Calculated properties

Calculations on the reaction O-H* + HBpin → O-B(pin)* + H2 (HBpin = pinacolborane) on methylated amorphous SiO2 with 2.8 Si-CH3/nm² and 1.4 OH/nm² (model of SiOCH) (surface cell area 1.45 nm², p = 10 Pa) with transition-state theory on optB88-vdW//r²SCAN+rVV10 (remark: r2SCAN+rVV10 missed its lab check on sticking probabilities; one patch of a glass that a learned potential made; the slab may have a lower form) yield a log10 of the net turnover frequency in s⁻¹ at 150 °C, neglecting competing reactions of -10.3, a log10 of the net turnover frequency in s⁻¹ at 250 °C, neglecting competing reactions of -8.5, a log10 of the net turnover frequency in s⁻¹ at 350 °C, neglecting competing reactions of -7.2 and a log10 of the net turnover frequency in s⁻¹ at 450 °C, neglecting competing reactions of -6.3.